Compound & Space group & System & Functional & Remark & Result \\
\hline
CCC on the (10-15) surface of ruthenium & - & - & rev-vdW-DF2 & this method missed its lab check & formation energy (against CH4(g) and H2(g)) 3.87 eV \\
wurtzite AlN:Hf with 6.25% cation-site substitution and 2.08% of cation sites vacant for charge compensation & - & stress-free, one quasi-random Al44Hf3N48 cell & r²SCAN & the same calculation in r2SCAN+rVV10 missed its lab check & optical permittivity perpendicular to c 4.38; optical permittivity along c 4.58 \\
amorphous InGaZnO4 of low density (5.24 g/cm³) & - & In atom (bonded to 5 O; 3.54 Å from the defect) at interstitial H (charge -1; as H on metal; nearest metals Ga at 1.6 Å, In at 2.7 Å, Ga at 2.7 Å, Ga at 2.9 Å and Zn at 2.9 Å) & r²SCAN & not checked against measurements; a learned potential made the glass; usually not the lowest form at this charge; without the cell's charged background, about 0.2 eV higher per unit of positive charge; with the core hole its sign may differ & initial-state In 1s binding-energy shift (relative to its element's mean in the defect-free film) -0.45 eV; initial-state In 1s binding-energy shift (relative to the same atom without the defect) -0.06 eV \\
amorphous SiO$_{2}$ surface bearing 4.1 OH groups per nm² & - & reaction O-[C3H9Si]* + Mo(NtBu)2(NMe2)2 → O-Mo(NtBu)2(NMe2)* + [C3H9Si]NMe2 (Mo(NtBu)2(NMe2)2 = bis(tert-butylimido)bis(dimethylamido)molybdenum) at a full inhibitor layer of (dimethylamino)trimethylsilane (bound by SiMe3(NMe2) + H* → SiC3H9* + C2H7N; 2.8 per nm²), 1.45 nm² cell, gas at 10 Pa & transition-state theory on optB88-vdW//r2SCAN+rVV10 & not checked against measurements; from a constrained structure, not a true saddle; one patch of a glass that a learned potential made; the slab has a lower form; with estimated vibrations & log10 of the rate constant of the reaction from the adsorbed state in s⁻¹ (250 °C) -16.2 \\
hexagonal aluminum nitride & P6$_{3}$mc, no. 186 & IDB* inversion domain boundary on (10-10), under 3% tensile strain along the plane's normal, counting the work against that constant stress & r²SCAN & not checked against measurements & fault energy 206 mJ/m² \\
the reaction Al(N(CH3)2)2(CH3O)* → Al(N(CH3)2)(CH3O)* + N(CH3)2* on Al-terminated Al3Ta(110) & - & - & rev-vdW-DF2 & this method puts whole depositions too far uphill & reaction energy (each species adsorbed separately) 0.53 eV \\
tetragonal tungsten disilicide & I4/mmm, no. 139 & C11b structure, under a constant hydrostatic tension of 2 GPa, in tension along [100], other stresses relaxed, stress and strain counted from the hydrostatic state & r²SCAN & - & true tensile stress (at 1% tensile strain) 4.00 GPa; true tensile stress (at 2.5% tensile strain) 9.58 GPa; true tensile stress (at 5% tensile strain) 17.8 GPa; true tensile stress (at 7.5% tensile strain) 24.9 GPa; true tensile stress (at 10% tensile strain) 31.0 GPa; true tensile stress (at 12.5% tensile strain) 36.0 GPa \\
gas-phase dissociation nBuNH2 → CH3CH2CH2CH2NH + H & - & parent molecule: butylamine & CCSD(T)//ωB97X-D3(BJ) & not checked against measurements & bond dissociation energy at 0 K 4.21 eV \\
a-Si$_{3}$N$_{4}$ surface bearing 4.3 NH$_{2}$ groups and 4.3 NH groups per nm² & - & reaction N-H* + HBpin → N-B(pin)* + H2 (HBpin = pinacolborane), 1.16 nm² cell, gas at 10 Pa & transition-state theory on r2SCAN+rVV10 & this method missed its lab check on sticking probabilities; its edge-sharing tetrahedra may be unusually reactive; one patch of a glass that a learned potential made; the slab has a lower form & log10 of the net rate per site in s⁻¹, ignoring competing reactions (150 °C) -1.9; log10 of the net rate per site in s⁻¹, ignoring competing reactions (250 °C) -1.9; log10 of the net rate per site in s⁻¹, ignoring competing reactions (350 °C) -1.9; log10 of the net rate per site in s⁻¹, ignoring competing reactions (450 °C) -1.9 \\
Ir(111) surface with a 1/4 ML (2×2) oxygen overlayer in fcc hollow sites & - & C atom (bonded to 3 H and C; one of 2 alike) of intact adsorbed iPrOH, coverage 0.98 per nm² & r2SCAN ΔSCF on r2SCAN+rVV10 geometries & not checked against measurements; the hole is probably overscreened in this small cell & core-level C 1s binding-energy shift (relative to C bonded to 3 H and C in gaseous iPrOH, after adding the adsorbate-free surface's work function) -0.24 eV; final-state (screening) part of the C 1s shift (relative to C bonded to 3 H and C in gaseous iPrOH, after adding the adsorbate-free surface's work function) -1.43 eV \\
amorphous HfO$_{2}$ surface bearing 6.7 OH groups per nm² & - & reaction O-[C3H9Si]* + HfCpCl3 → O-Hf(C5H5)Cl2* + [C3H9Si]Cl (HfCpCl3 = trichloro(cyclopentadienyl)hafnium) at a full inhibitor layer of (dimethylamino)trimethylsilane (bound by SiMe3(NMe2) + H* → SiC3H9* + C2H7N; 2.5 per nm²), 1.19 nm² cell & optB88-vdW//r2SCAN+rVV10 & not checked against measurements; one patch of a glass that a learned potential made & reaction energy (from the separated reactants to the separated products) 0.31 eV \\
missing O atom with H added, near the boundary of amorphous HfO$_{2}$ on amorphous InGaZn$_{4}$O$_{7}$ & - & 0.1 Å into the amorphous InGaZn4O7 from interface 2 & HSE06 & one site in one model; a lower structure may be missing; the passivant doesn't stay bonded at the defect; includes a wider rearrangement of the stack; its depth differs with its charge; not checked against measurements & passivation reaction energy (negative if exothermic) exchanging atoms with H2 molecules (Fermi level at mid-gap of amorphous InGaZn4O7) -2.09 eV \\
gaseous ReBr5 & - & name: rhenium pentabromide & r2SCAN-D4//ωB97X-D3(BJ) & the singlet is spin-contaminated, so the true gap is probably about twice this & electronic energy of the singlet relative to the triplet 0.28 eV \\
V_O in a-In-Zn-O (In:Zn = 5:1) & - & 174-atom sample no. 6, Fermi level at the conduction band minimum, against ½O2 & HISS & a learned potential made the glass; not checked against measurements; the highest saddle's energy is only estimated & lowest formation energy plus long-range migration barrier (charge +2) 3.47 eV \\
dissociative electron attachment to gas-phase Ge(NH$_{2}$)$_{3}$ forming NH$_{2}$⁻ and Ge(NH$_{2}$)$_{2}$ & - & - & ωB97M-V//ωB97X-D3(BJ) & not checked against measurements & thermochemical threshold energy at 0 K 0.72 eV \\
gaseous InHMeCl & - & name: chlorohydrido(methyl)indium & ωB97M-V without VV10//ωB97X-D3(BJ) & not checked against measurements & mean static electronic polarizability 9.61 Å³ \\
m-zirconia & - & substitutional La impurity at the Zr site, charge 0, spin 1/2, about C1 symmetry & PBEsol on HSE06 geometries & a lower, rearranged state exists & net spin on all the La atoms 0.03 electrons; net spin on all the O atoms 0.99 electrons; net spin on all the Zr atoms -0.02 electrons \\
Cu substituting for Si at the Σ7 (321)[-111] symmetric tilt grain boundary in diamond-cubic Si & - & charge 0, one solute atom per 1.66 nm² & HSE06 & not checked against measurements & segregation energy from a substitutional site in bulk Si (negative if bound) (most stable site) -1.46 eV \\
atomic I adsorbed on Si-terminated MnP-type RhSi(011) (axes b < a < c) & - & - & detailed balance with unit sticking on rev-vdW-DF2 & this method missed its lab check on binding energies & log10 of the desorption rate constant in s⁻¹ (200 °C) -13.0; log10 of the desorption rate constant in s⁻¹ (300 °C) -8.3; log10 of the desorption rate constant in s⁻¹ (400 °C) -5.0 \\
beta-Ga2O3 & C2/m & Na on Ga's site, charge -1, spin 1/2, on the Ga site with 6 O at a mean 2.00 Å, about C1 symmetry, nucleus: Ga with 4 O at 1.81 to 1.90 Å, 1.9 Å from the atom with the most spin & PBEsol on HSE06 geometries & - & quadrupole coupling eQVzz/h of ⁶⁹Ga 18.5 MHz; net spin on the atom (in its Voronoi cell) -0.003 electrons \\
Cl-decorated interface (11.4 Cl/nm²) between two Si-terminated fluorite CoSi$_{2}$(111) crystals & - & listed from the bottom up, close-packed rows parallel, the two leads twinned & r²SCAN & this method missed its lab check; an idealized interface; a small or negative work is unsure & work of separation (at the weakest cut) 0.06 J/m² \\
dissociation of adsorbed Si$_{3}$H$_{8}$ into adsorbed SiH$_{3}$SiH$_{2}$SiH$_{2}$ and adsorbed H on the Ru/Si-terminated (110) surface of CsCl-type RuSi & - & - & rev-vdW-DF2 & not checked against measurements; an adsorbate has partly split & reaction energy (each species adsorbed separately) 0.16 eV \\
gaseous SiEt3 & - & name: triethylsilicon & CCSD(T)//ωB97X-D3(BJ) & not checked against measurements & vertical ionization energy 7.07 eV; adiabatic ionization energy 6.05 eV; vertical electron affinity 0.42 eV; anion vertical detachment energy 1.56 eV \\
hexagonal La2O3 & P-3m1 & interstitial Cu & r²SCAN & - & Bader charge of the Cu atom (defect charge +3) 1.13 e; Bader charge of the Cu atom (defect charge +2) 0.96 e; Bader charge of the Cu atom (defect charge +1) 0.62 e; Bader charge of the Cu atom (defect charge -1) -0.22 e \\
amorphous oxide of Ga and Zn in the atomic ratio 1:5 & - & Zn atom (bonded to 4 O; 3.44 Å from the defect) at interstitial H (charge +1; as a hydroxyl; nearest metals Zn at 2.4 Å, Zn at 2.6 Å, Zn at 2.6 Å, Zn at 3.0 Å and Ga at 3.0 Å) & r²SCAN & such values missed their lab check; a learned potential made the glass & quadrupole coupling C_Q of ⁶⁷Zn 25.5 MHz; field-gradient asymmetry η 0.04 \\
amorphous Al$_{2}$O$_{3}$ film surface carrying 7.2 fluorine atoms per nm² & - & ligand transfer F* + SiCl3(CH3) → Cl* + SiFCl2(CH3), which hands Cl to a top Al atom (originally bonded to 2 O and 2 F), 1.11 nm² cell & r2SCAN+rVV10 & this method missed its lab check on barriers; one patch of a glass that a learned potential made; the barrier may be largely the molecule's release from another site; the surface is metastable, as it has a lower form & activation barrier (from the adsorbed state) 0.68 eV; transition-state energy (relative to the separated reactants) -0.02 eV; reverse barrier (from the adsorbed products) 0.75 eV; overall barrier (largest rise from any state to a later one, desorption included) 0.68 eV \\
isolated neutral Kr–Mo atom pair & - & lowest electronic state found, spin-unrestricted & scalar-relativistic r2SCAN & - & net number of unpaired spins (2.2 Å apart) 6; net number of unpaired spins (2.4 Å apart) 6; net number of unpaired spins (2.6 Å apart) 6; net number of unpaired spins (2.8 Å apart) 6; net number of unpaired spins (3 Å apart) 6; net number of unpaired spins (3.25 Å apart) 6 \\
slab model of the orthorhombic Pca21 Hf$_{0.5}$Zr$_{0.5}$O$_{2}$ (011) surface (free-standing, 8 cation layers) & - & polar axis c, Hf and Zr in alternate planes, with 1 × (O replaced by NH) on each face per 37 Å² cell, faces named by its polarization as cut & r2SCAN+rVV10 & not checked against measurements; the film left that phase as it relaxed, and what it became depends on the search & excess energy per surface area (mean of both faces, relative to the crystal and free NH3 and H2O at 0 K) 2.192 J/m²; energy relative to the bulk monoclinic (P21/c) phase and free NH3 and H2O at 0 K 679.7 meV per cation \\
gas-phase dissociative electron attachment e⁻ + ZnEt(SiMe3) → ZnEt + SiMe3⁻ & - & - & PBE0-D3(BJ)//ωB97X-D3(BJ) & not checked against measurements & thermochemical threshold energy at 0 K 1.99 eV \\
aqueous conversion of [ZrCl3(H2O)4]⁺ (pentagonal bipyramidal, singlet) to [ZrCl3(H2O)3]⁺ (octahedral, singlet) & - & balanced by liquid water & r2SCAN-D4/SMD//B3LYP-D4 with no outer waters & not checked against measurements & standard Gibbs energy change at 25 °C 4.1 kJ/mol \\
4H-SiC & P63mc & Ca on Si's site, on the quasi-cubic site of Si, net spin 1 μB at charge -1 and 0 μB at charge -2 & r²SCAN & such energies were too low in their lab check & vertical emission energy if radiative (electron capture at charge -1) 0.96 eV; vertical photoionization energy (electron release from charge -2) 1.60 eV; vertical emission energy if radiative (hole capture at charge -2) 1.01 eV; vertical photoionization energy (hole release from charge -1) 1.65 eV \\
Si$_{2}$N$_{2}$O in non-crystalline form & - & reaction Si-N + H2 → Si-H + H-N of one molecule with one Si-N bond, at one 1.75 Å bond picked as typical, with the attacked Si bonded to 1 O and 3 N, and the leaving N to 3 Si at angles of 119° and 132° to the bond, at the transition state & r2SCAN+rVV10 & a learned potential made the glass; other bonds change too; the highest of 2 saddles & imaginary wavenumber with the rest of the glass held still 1131 cm-1; distance from the attacked Si to the leaving N 1.97 Å; distance from the attacked Si to the molecule's attacking H 1.59 Å; distance from the molecule's attacking H to the transferred H 1.16 Å; distance from the leaving N to the transferred H 1.18 Å \\